With rev-vdW-DF2, we obtain for SiF3 adsorbed on Si-terminated MnP-type RhSi(011) (axes b < a < c) precovered with 15.2 Si per nm² (1.58 nm² cell) a shortest bond from adsorbate Si to surface Si of 2.34 Å and a F-Si bond length within the adsorbate of 1.60 Å.

With rev-vdW-DF2, we obtain for adsorbed SiHCl$_{2}$ on iPr-dad-precovered (0.6 nm⁻²) Ni/Si-terminated NiSi(111) (1.54 nm² cell, iPr-dad: 1,4-diisopropyl-1,4-diazabutadiene) a shortest bond from adsorbate Si to surface Si of 2.34 Å, a longest Cl-Si bond length within the adsorbate of 2.10 Å and a Si-H bond length within the adsorbate of 1.49 Å.

With rev-vdW-DF2, we obtain for SiH$_{2}$Cl on Si-terminated tetragonal WSi$_{2}$(112) with 12.1 preadsorbed F atoms per nm² (surface cell area 1.24 nm²) (remark: the surface itself rearranges; the layer rearranges into a higher form than its reference, and a lower one may exist; the layer has a lower arrangement that the search missed; the search may have missed a lower arrangement of the layer; may include a further rebuilding of the surface) a shortest bond from adsorbate Si to surface Si of 2.38 Å, a Si-H bond length within the adsorbate of 1.49 Å and a Si-Cl bond length within the adsorbate of 2.09 Å.